Simulation summary

Q: What does r²SCAN give for the N–Ta complex (N_Se–Ta_W) in 2H-tungsten diselenide (2H polytype, at the measured lattice, charge -1, Cs symmetry, local vibrational mode: the highest of 4)?
A: The proportion of the vibrational mode's kinetic energy localised on the nitrogen of the defect is 0.97 and the angle of the mode eigenvector to the crystallographic c axis at the defect's nitrogen atom is 81 °.

Q: What does r²SCAN give for the Ge–N complex (Ge_Si–N_i) in silicon (charge 0, Cs symmetry, local vibrational mode: the 2nd highest of 3 found about its light atoms) (remark: further local modes may be missing)?
A: The proportion of the vibrational mode's kinetic energy localised on the nitrogen of the defect is 0.73, the kinetic energy fraction of the mode localized on a Si neighbor at 1.73 Å from the defect N is 0.15, the kinetic energy fraction of the mode localized on a Si neighbor at 1.77 Å from the defect N is 0.08, the kinetic energy fraction of the mode localized on a Si neighbor at 1.76 Å from the defect N is 0.04 and the vibration angle of the defect's N atom from a ⟨111⟩ direction is 14 °.

Task: estimate the r²SCAN result for the As–H complex (As_N–H_i) in gallium nitride (charge +1, Cs symmetry, local vibrational mode: the 2nd highest of 4, a bend or wag of H across its bond to N).
Answer: proportion of the vibrational mode's kinetic energy localised on the hydrogen of the defect 0.93, modal KE fraction (N neighbour, 1.03 Å from defect H) 0.06 and angle of the mode eigenvector to the crystallographic c axis at the defect's hydrogen atom 47 °

Q: What does r²SCAN give for the H–N complex (H_i–N_i) in baddeleyite-type hafnium oxide (charge 0, C1 symmetry, local vibrational mode: the highest of 4, mainly a stretch of N-H)?
A: The proportion of the vibrational mode's kinetic energy localised on the hydrogen of the defect is 0.94 and the proportion of the vibrational mode's kinetic energy localised on the nitrogen of the defect is 0.07.